one-shot HSE06 on r2SCAN+rVV10 orbitals and geometries run on isolated slab with 8 metal-atom layers built from bulk P21/c HfO2 in the (011) orientation, each face with 1 O exchanged for NH per 37 Å² (remark: this method missed its lab check; sensitive to the arrangement of H; the k-mesh can miss a band edge) finished: depth of the bulk valence band maximum below the average of the two surface vacuum levels = 7.14 eV
r2SCAN+rVV10 run on a free-standing (111) film of 5 cation layers cut from cubic (Fm-3m) ZrO2, at +1.5% biaxial strain, bare, held to its symmetry (remark: not checked against measurements; keeps its phase only while its symmetry is held; the k-mesh can miss a band edge) finished: energy from the valence band maximum to the vacuum level (average of both surfaces) = 7.05 eV, electron affinity averaged over both surfaces = 3.05 eV, theoretical band-gap energy (counting any surface states) = 3.99 eV
HSE06 on r2SCAN+rVV10 geometries run on free-standing (010) slab of polar orthorhombic (Pca21) Hf0.5Zr0.5O2 with 6 cation layers, P ∥ c, alternating Hf/Zr planes, 1 O_ads (peroxo) per face per 27 Å² (remark: this method missed its lab check; the k-mesh can miss a band edge) finished: bulk-referenced IP of the surface with the higher vacuum energy = 8.53 eV, ionisation energy from the bulk band edge (face with the lower vacuum level) = 8.42 eV